{"compound": "oxygen vacancy near the interface of a HfO2/SiO2 bilayer on (001)-oriented Si0.75Ge0.25 strained to the lattice parameter of Si", "system": "0.3 Å into the Si0.75Ge0.25 from interface 1, the upper (001) face of Si0.75Ge0.25 against SiO2, total charge 0, reaction: Si-Si + H2S → Si-SH + H-Si", "method": "DFT-r2SCAN", "remark": "one path at one site in one model; an end point may not be fully relaxed; the path dips below its end; not checked against measurements", "relative energy of the final state (zero: separated neutral site and H2S gas molecule) [eV]": 0.47}